1. amorphous Ta₀.₉Lu₀.₁O₂.₄/GaN insulator-semiconductor interface: dielectric-dependent PBE0 (remark: a learned potential made the glass) calculated Eg,ins 5.649 eV
2. TaSb₂ (001) (C2/m)/AlInAs₂ (100) (P-4m2) [zincblende (110)] interface: r²SCAN+rVV10 minimum interfacial distance 2.49 angstrom, dipole potential step across the interface -0.93 eV
3. GaAs0.9375P0.0625/In0.0625Al0.9375As on In0.0625Al0.9375As(001): HSE06+SOC barrier height for electrons going from the first layer to the second layer 0.184 eV, barrier height for holes going from the first layer to the second layer 0.540 eV, calculated energy gap of the first layer 1.249 eV, calculated energy gap of the second layer 1.973 eV
4. interstitial F at the NiGe(010)/Ge(001) interface, 0.78×10¹⁴ cm⁻²: DFT-r2SCAN (remark: another sort of site lies lower; an idealized interface; this method failed its lab check) E_seg (from bulk Ge) -0.70 eV, ΔE_seg (NiGe bulk → interface) -2.22 eV
5. PbZrₓTi₁₋ₓO₃ (x = 0.5)/SrHfO₃ heterojunction, coherently strained to (001)-oriented SrHfO₃: a dielectric-dependent hybrid+SOC barrier height for holes going from the first layer to the second layer 1.262 eV, calculated energy gap of the first layer 3.163 eV, calculated energy gap of the second layer 6.437 eV
6. La₃TaO₇ (001) (Cmcm)/ZrCoBi (110) (F-43m) interface: r²SCAN+rVV10 work of separation (WoS) 1.67 J m-2, minimum interfacial distance 1.98 angstrom, dipole potential step across the interface -0.49 eV
7. CaGe₂/CdSe (0001) stack: DFT-r2SCAN specific interface energy γi -1.57 J m-2
8. P63/mmc GaSe(0001) on Cmce P(010): r²SCAN+rVV10 with HSE06 band edges barrier height for holes going from the film to the substrate -0.84 eV, barrier height for electrons going from the substrate to the film 0.56 eV
9. Sr(001) on LaScO3(100) (orthorhombic perovskite structure): r²SCAN+rVV10 (remark: this method failed a lab check: a work of adhesion's change between two substrates) interfacial cleavage energy 0.95 J m-2, work of adhesion Wad (at most 2γ_metal) 0.84 J m-2, contact angle θ 0 deg
10. Pb (110) (Fm-3m)/CoO (100) (Fm-3m) interface: r²SCAN+rVV10 (remark: this method failed a lab check: work of separation) work of separation (WoS) 0.68 J m-2
11. largely disordered Al₃Cu on an amorphous ZrO₂ substrate, interfacial oxygen 2 nm⁻²: DFT-r2SCAN (remark: a learned potential made the glass) vacuum work function of the separated metal slab 4.420 eV, unrelaxed work of separation 2.701 J m-2
12. C2/c LiTa3O8(110) on P3121 GaAsO4(01-12): r²SCAN+rVV10 with HSE06 band edges barrier height for holes going from the film to the substrate 0.67 eV, barrier height for electrons going from the substrate to the film 0.26 eV
13. TiAl₃ (001) (I4/mmm)/HfN (100) (Fm-3m) interface: r²SCAN+rVV10 work of separation (WoS) 2.53 J m-2, minimum interfacial distance 2.27 angstrom, interfacial contact potential 2.14 eV
14. P-3m1 Sb2Te(0001) on I-42d CaGeN2(110): r²SCAN+rVV10 (remark: this method failed a lab check: work of separation) work of separation (WoS) 0.61 J m-2
15. W(110) on HfO2(210) (polar orthorhombic hafnia structure): r²SCAN+rVV10 (remark: this method failed a lab check: a work of adhesion's change between two substrates) interfacial cleavage energy 1.78 J m-2, work of adhesion Wad (at most 2γ_metal) 1.78 J m-2, contact angle θ 123 deg
16. YPd₃ (110) (Pm-3m)/TiSe (10-10) (P6₃/mmc) interface: r²SCAN+rVV10 work of separation (WoS) 1.97 J m-2, minimum interfacial distance 2.39 angstrom, interfacial contact potential 0.56 eV
17. PtSn₂/CdZnTe₂ (001) stack: DFT-r2SCAN specific interface energy γi 0.40 J m-2
18. amorphous Zr0.9Al0.1O1.95 on Si: dielectric-dependent PBE0 (remark: a learned potential made the glass; this method failed its lab check) calculated Eg,ins 5.645 eV
19. Pm-3m ZrRu(110) on Fm-3m GeTe(100): r²SCAN+rVV10 minimum interfacial distance 2.40 angstrom, dipole potential step across the interface -0.04 eV
20. crystalline TaTiN₂ on an amorphous HfO₂ substrate, interfacial oxygen 2 nm⁻²: r²SCAN with HSE06 band edges (remark: a learned potential made the glass; doubtful) Schottky barrier to the valence band 4.069 eV
21. In₀.₅₆₂₅Al₀.₁₈₇₅Ga₀.₂₅As₀.₅P₀.₅/InP heterojunction, coherently strained to (110)-oriented InP: HSE06+SOC barrier height for electrons going from the first layer to the second layer -0.014 eV, barrier height for holes going from the first layer to the second layer 0.200 eV, calculated energy gap of the first layer 1.199 eV, calculated energy gap of the second layer 1.384 eV
22. Hf₂Ge (112) (I4/mcm) on top of BeSe (110) (F-43m): r²SCAN+rVV10 with HSE06 band edges (remark: this method failed a lab check: a barrier's change between two metals on one substrate) Schottky barrier to the conduction band 1.84 eV, Schottky barrier to the valence band 1.49 eV
23. β-Al₀.₂₅In₀.₂₅Ga₁.₅O₃/β-(AlₓGa₁₋ₓ)₂O₃ (x = 0.125) heterojunction, coherently strained to (010)-oriented β-Ga₂O₃: a dielectric-dependent hybrid+SOC (remark: this method failed a lab check: barrier for holes) barrier height for holes going from the first layer to the second layer -0.010 eV
24. ScAl₃N₄ (010) (Cm) [wurtzite (11-20)]/PtF₄ (110) (Fdd2) interface: r²SCAN+rVV10 work of separation (WoS) 2.79 J m-2, minimum interfacial distance 1.72 angstrom, dipole potential step across the interface -4.21 eV
25. Mo0.5W0.5S2 on PtSeS: r²SCAN+rVV10 interlayer binding energy per unit area 16.00 meV/Å², van der Waals gap 3.363 angstrom, interlayer dipole step -0.034 eV
26. AlCd on an amorphous HfO₂ substrate: DFT-r2SCAN (remark: a learned potential made the glass; this method failed a lab check: effective work function on HfO₂) effective work function (EWF) 3.456 eV
27. WSi₂ (001) (I4/mmm) on top of OsSi (100) (P2₁3): r²SCAN+rVV10 with HSE06 band edges (remark: this method failed a lab check: a barrier's change between two metals on one substrate) Schottky barrier to the conduction band 0.71 eV, Schottky barrier to the valence band 0.09 eV
28. crystalline RhRu on amorphous Al2O3: r²SCAN with HSE06 band edges (remark: a learned potential made the glass; doubtful) Schottky barrier to the valence band 3.58 eV
29. Co₂MnSi (111) (Fm-3m)/AgCuS (100) (Cmcm) interface: r²SCAN+rVV10 (remark: this method failed a lab check: work of separation) work of separation (WoS) 2.64 J m-2
30. Y₃Ge₅/6H-SiC (0001) stack: r²SCAN with HSE06 band edges (remark: this method failed its lab check) Schottky barrier to the conduction band 0.83 eV, Schottky barrier to the valence band 2.08 eV
31. amorphous Sc0.9Zr0.1O1.55 on 4H-SiC: r²SCAN with hybrid band edges (remark: a learned potential made the glass; this method failed a lab check: barrier for electrons) barrier height for electrons going from the semiconductor to the insulator 0.708 eV
32. BN (110) (zinc blende type)–Co (0001) interface: r²SCAN+rVV10 (remark: this method failed its lab check) interfacial cleavage energy 1.91 J m-2, work of adhesion Wad (at most 2γ_metal) 1.91 J m-2, contact angle θ 105 deg [experiment: Co on BN (cubic): work of adhesion 0.178 J/m² (polycrystal, liquid metal, high pressure high temperature contact, from solidified droplets, wetting angle)]